Computed values

| crystal | space group | system | method | static permittivity, as AMSET was given it | polar phonon's effective energy [meV] |
|---|---|---|---|---|---|
| trigonal AgScSe2 | P-3m1 | - | phonons at Γ and the response to a field (r2SCAN) | 23.4 | 25 |
| arsenopyrite-type RuSbTe | - | - | phonons at Γ and the response to a field (r2SCAN+rVV10) | 29.8 | 30 |
| monoclinic BaGa4O7 | C2/c | - | phonons at Γ and the response to a field (r2SCAN) | 9.2 | 45 |
| tetragonal Zn2SnGeP4 | I-4 | - | phonons at Γ and the response to a field (r2SCAN+rVV10) | 12.5 | 43 |
| tetragonal In2SbP | I-42d | - | phonons at Γ and the response to a field (r2SCAN) | 15.5 | 32 |
| tetragonal lanthanum silver oxysulfide (LaAgOS) | P4/nmm | - | phonons at Γ and the response to a field (r2SCAN) | 26.4 | 37 |
| chalcopyrite CdSnP2 | I-42d | - | phonons at Γ and the response to a field (r2SCAN+rVV10) | 13.2 | 39 |
| Be2Sn2As3P | C2 | - | phonons at Γ and the response to a field (r2SCAN+rVV10) | 12.9 | 31 |
| TlGaTe2 | I4/mcm | - | phonons at Γ and the response to a field (r2SCAN) | 34.8 | 8 |
| trigonal Cd3Te2S | P3m1 | - | phonons at Γ and the response to a field (r2SCAN) | 10.9 | 24 |
| cubic WFeSi | F-43m | - | phonons at Γ and the response to a field (r2SCAN) | 44.2 | 50 |
| rhombohedral Sc2GeI2 | R-3m | temperature: 900, bands: hse06, carriers: holes, doping: 19 | phonons at Γ and the response to a field (r2SCAN+rVV10) | 20.1 | 31 |
| rhombohedral CaBi2Te4 | R-3m | - | phonons at Γ and the response to a field (r2SCAN+rVV10) | 36.7 | 16 |
| tetragonal Cu2GaBS4 | I-4 | - | phonons at Γ and the response to a field (r2SCAN+rVV10) | 9.5 | 43 |
| triclinic GaS2 | P-1 | - | phonons at Γ and the response to a field (r2SCAN+rVV10) | 8.6 | 27 |
| hexagonal Mg2ZnBN3 | P63/mmc | - | phonons at Γ and the response to a field (r2SCAN) | 8.4 | 68 |
| rhombohedral HfGeO3 | R-3 | - | phonons at Γ and the response to a field (r2SCAN+rVV10) | 17.5 | 74 |
| orthorhombic Cd2ZnSe2S | Cmc21 | - | phonons at Γ and the response to a field (r2SCAN+rVV10) | 9.4 | 29 |
| orthorhombic MgGeN2 | Pna21 | - | phonons at Γ and the response to a field (r2SCAN) | 8.7 | 91 |
| tetragonal MgHgSi2P4 | I-4 | - | phonons at Γ and the response to a field (r2SCAN) | 12.7 | 34 |
| LaWN3 | R3c | - | phonons at Γ and the response to a field (r2SCAN) | 73.5 | 68 |
| wurtz-stannite Li2CdSnS4 | - | - | phonons at Γ and the response to a field (r2SCAN+rVV10) | 7.4 | 37 |
| tetragonal BiAl2Se4 | P4/nnc | - | phonons at Γ and the response to a field (r2SCAN+rVV10) | 14.4 | 23 |
| orthorhombic tetraindium tritelluride (In4Te3) | Pnnm | - | phonons at Γ and the response to a field (r2SCAN+rVV10) | 31.1 | 13 |
| monoclinic Cu2CdSiSeS3 | Cm | - | phonons at Γ and the response to a field (r2SCAN) | 9.9 | 27 |
| orthorhombic CsTlTe5 | Cmcm | - | phonons at Γ and the response to a field (r2SCAN+rVV10) | 43.5 | 10 |
| tetragonal CuPN2 | I-42d | - | phonons at Γ and the response to a field (r2SCAN) | 10.3 | 94 |
| tetragonal Mg2CdZn2Te5 | I-4m2 | - | phonons at Γ and the response to a field (r2SCAN+rVV10) | 9.1 | 26 |
| monoclinic CdSbS2Br | C2/m | - | phonons at Γ and the response to a field (r2SCAN+rVV10) | 35.6 | 21 |
| IrTe6I3 | R-3c | - | phonons at Γ and the response to a field (r2SCAN+rVV10) | 24.5 | 13 |
| monoclinic FeSbTe | P21/c | - | phonons at Γ and the response to a field (r2SCAN+rVV10) | 37.0 | 36 |
| orthorhombic La3InTe6 | Cmc21 | - | phonons at Γ and the response to a field (r2SCAN+rVV10) | 14.4 | 20 |